Calculated properties

compound  case  theory  remark  lowest principal static dielectric constant  intermediate principal component of the diagonalized static dielectric tensor  static relative permittivity ε$_r$ (maximum principal value)
perovskite polymorph of BaTiO$_3$  (001) film clamped to the lattice of SrMoO3, space group Cm, pseudocubic axes a ≤ b, single domain at 0 K and fixed strain  DFT-LDA  the same calculation in r2SCAN+rVV10 missed its lab check; the cell is polar, so this may be a frozen ferroelectric's response  39.0  387  540
a (111) superlattice of perovskite SrTiO3 and SrZrO3  1 and 3 cation planes in turn, stress-free, space group P21/c, pseudocubic axes a ≤ b ≤ c, single domain at 0 K and fixed strain  GGA-PBEsol  not checked against measurements; omits the quantum motion that keeps real SrTiO3 non-polar  49.5  59.8  63.8
anatase TiO$_2$ co-doped with 1 B on Ti and 1 F on O sites per 8 formula units  lowest-energy config. found, stress = 0, SG P1, ideal anatase axes, a ≤ b, single domain, const. strain, T = 0 K  r²SCAN+rVV10 with PBEsol's Born charges and ε∞  this method missed its lab check; the cell is polar, so this may be a frozen ferroelectric's response  24.2  35.6  48.0
perovskite BaTiO$_3$:Ga,F (1 Ga_Ti + 1 F_O per 8 f.u.)  stress-free monoclinic cell (Cm), most stable ordering examined, a ≤ b ≤ c in pseudocubic notation, constant-strain values for one domain at 0 K  r²SCAN+rVV10 with PBEsol's Born charges and ε∞  this method missed its lab check; functionals disagree over twofold along one direction; the cell is polar, so this may be a frozen ferroelectric's response  24.7  94.7  122
rutile-structured TiO$_2$ with 1 scandium substituted for titanium and 1 interstitially incorporated hydrogen per 8 formula units  most stable of the configurations considered, sp. gr. P1, a ≤ b (ideal rutile axes), single domain at 0 K, cell fixed at its stress-free shape and volume  GGA-PBEsol  the same calculation in r2SCAN+rVV10 missed its lab check; undoped rutile TiO2 comes out much too soft  50.6  99.7  139
(Zn, Nb) co-doped SrTiO$_3$ perovskite (1 Zn and 2 Nb on Ti sites per 4 f.u.)  most stable configuration found, fully relaxed, P1 symmetry, pseudocubic a ≤ b ≤ c, clamped single-domain values at 0 K  r²SCAN+rVV10 with PBEsol's Born charges and ε∞  this method missed its lab check; a very soft mode makes the permittivity uncertain along one axis; the cell is polar, so this may be a frozen ferroelectric's response; omits the quantum motion that keeps real SrTiO3 non-polar  48.5  65.0  324
TiO$_2$/SiO$_2$ superlattice (rutile phase, (101) stacking)  1 and 1 cation planes in turn, stress-free, space group P21, the ideal rutile cell's axes, single domain at 0 K and fixed strain  r²SCAN+rVV10 with PBEsol's Born charges and ε∞  this method missed its lab check; the cell is polar, so this may be a frozen ferroelectric's response; undoped rutile TiO2 comes out much too soft  31.7  91.0  106
rutile TiO$_2$ supercell (8 formula units) with 2 La substituting for Ti and 2 F for O  most stable of the configurations considered, sp. gr. P1, a ≤ b (ideal rutile axes), single domain at 0 K, cell fixed at its stress-free shape and volume  DFT-LDA  the same calculation in r2SCAN+rVV10 missed its lab check; the rutile cell is partly reconstructed; undoped rutile TiO2 comes out much too soft  12.9  37.3  39.7
rutile TiO2 with 2 Al for Ti and 1 O vacancy in 8 formula units  lowest arrangement found, (101) film clamped to the lattice of MoO2, space group P1, the ideal rutile cell's axes, single domain at 0 K and fixed strain  DFT-LDA  the same calculation in r2SCAN+rVV10 missed its lab check; the cell is polar, so this may be a frozen ferroelectric's response; undoped rutile TiO2 comes out much too soft  18.8  39.7  112
Ruddlesden-Popper Ca3Ti2O7  (001) film at -2% biaxial strain, space group Cmc21, the ideal Ruddlesden-Popper cell's axes a ≤ b, single domain at 0 K and fixed strain  GGA-PBEsol  the same calculation in r2SCAN+rVV10 missed its lab check; the cell is polar, so this may be a frozen ferroelectric's response  30.7  81.7  82.2
perovskite BaTiO$_3$:Sn (1 Sn_Ti per 8 f.u.)  monodomain R3m crystal, stress-free lattice, a ≤ b ≤ c in the pseudocubic frame, fixed-strain values at 0 K  r²SCAN+rVV10 with PBEsol's Born charges and ε∞  this method missed its lab check; the cell is polar, so this may be a frozen ferroelectric's response  27.4  45.1  45.1
perovskite SrTiO$_3$:C (1 C_Ti per 4 f.u.)  stress-free, space group P1, pseudocubic axes a ≤ b ≤ c, single domain at 0 K and fixed strain  GGA-PBEsol  the same calculation in r2SCAN+rVV10 missed its lab check; the cell is polar, so this may be a frozen ferroelectric's response; omits the quantum motion that keeps real SrTiO3 non-polar  35.2  54.3  98.7
(Mg, Nb) co-doped SrHfO$_3$ perovskite (1 Mg and 2 Nb on Hf sites per 8 f.u.)  lowest arrangement found, stress-free, space group P-1, pseudocubic axes a ≤ b ≤ c, single domain at 0 K and fixed strain  DFT-LDA  the same calculation in r2SCAN+rVV10 missed its lab check  29.8  32.3  40.4
perovskite polymorph of SrZrO$_3$  (001) thin film at a biaxial misfit strain of 0%, Pnma symmetry, a ≤ b in pseudocubic notation, single-domain state at 0 K, mechanically clamped  DFT-LDA  not checked against measurements  31.5  32.9  36.1
perovskite SrTiO$_3$:Hf (1 Hf_Ti per 4 f.u.)  (110) epilayer with 0% strain along both in-plane directions, space group P1, referred to pseudocubic axes a ≤ b, monodomain, constant strain, 0 K  DFT-LDA  the same calculation in r2SCAN+rVV10 missed its lab check; a very soft mode makes the permittivity uncertain normal to the film; for one orientation of the dopants; the cell is polar, so this may be a frozen ferroelectric's response; omits the quantum motion that keeps real SrTiO3 non-polar  71.0  151  165
rutile TiO$_2$ supercell (12 formula units) containing 1 oxygen vacancy and 1 Ba substituting for Ti  most stable of the configurations considered, sp. gr. P1, a ≤ b (ideal rutile axes), single domain at 0 K, cell fixed at its stress-free shape and volume  GGA-PBEsol  the same calculation in r2SCAN+rVV10 missed its lab check; the rutile cell is probably only metastable; the rutile cell is partly reconstructed; the rutile cell can't hold a distortion that may lower it; the cell is polar, so this may be a frozen ferroelectric's response; undoped rutile TiO2 comes out much too soft  54.3  66.6  118